* Ge2Li2S3 [C2/m]: PET-MAD-S 1.6 (machine-learned potential) lowest optical phonon at the zone centre (negative if imaginary) -110.0 cm⁻¹
* intermetallic CoMn [P3m1], +1.2% equibiaxial strain in (10-10): PBEsol magnetic moment 0.63 μB/atom
* aluminum bismuth sulfide AlBiS [Cmc2_1], -1% equibiaxial strain in (001): PBEsol volume 26.4 Å³/atom
* Ba2BiBr [R-3m], -3% biaxial strain in the (0001) plane, other dimensions held: r2SCAN mean in-plane stress, positive in tension -1.970 GPa
* Ge3Si2C [P3m1]: OFR2 density of states within about 0.4 eV of the Fermi level 0.127 states/eV per atom
* NaO4Se [P-1]: RS-DDH calculated band gap 7.06 eV
* O8PSc2V [I-4m2], external pressure of 3 GPa: HSE06 volume 10.9 Å³/atom
* barium nickel silver oxide Ba4NiAgO8 [Cmmm], -2% strain applied along the [100] axis: PET-OMat-S (machine-learned potential) energy relative to the unstrained cell 2.417 meV/atom, uniaxial stress, positive in tension -2.476 GPa
* CuCoPtPd [Pmmm]: r2SCAN magnetic moment 0.69 μB/atom
* silver tin chloride Ag2SnCl6 [R-3], -1% equibiaxial strain in (0001): mTASK electron effective mass 1.32 m_e
* HP-clinoenstatite MgO3Si, +2% equibiaxial strain in (100): revTPSS (remark: doubtful) onset of strong absorption (10 per μm) 6.445 eV
* O7Si2Ti2 [C2/m]: LDA density of states within about 0.4 eV of the Fermi level 0.619 states/eV per atom, spin polarisation near the Fermi level 21.03 %, largest spin moment on one atom 0.314 μB
* RhSeBr [P3m1]: BEEF-vdW (remark: without LO-TO splitting) highest zone-center phonon 269 cm-1
* C2P13 [R-3m]: PBEsol (remark: without LO-TO splitting) highest zone-center phonon 625 cm-1
* cobalt nickel sulfide CoNi5S8 [F-43m], +2.4% strain applied along the [110] axis: r2SCAN density of states within about 0.4 eV of the Fermi level 0.553 states/eV per atom, energy relative to the unstrained cell 3.695 meV/atom, uniaxial stress, positive in tension 3.470 GPa
* lonsdaleite Si, +0.75% [11-20]/[0001] shear strain: mBJ (remark: doubtful) electron effective mass 0.30 m_e [expt.: unstrained Si (phase not stated): electron mass = 0.19 m_e (light electrons (smaller of two masses))]